DFT results

evGW0 from r²SCAN gives Sr2TaO3N in Immm a least direct gap by evGW0 of 2.30 eV.